Within HSE06, a Ga dangling bond (backed by three N) with Ge in place of the Ga near the interface of HfO2 on GaN(0001) (0.7 Å into the GaN from interface 1, the Ga face, (0001), of GaN against HfO2) (remark: one site in one model; this method missed its lab check) is found to have an isotropic Ge-73 hyperfine coupling of the atom with the most spin (charge state +1) of -431.6 MHz.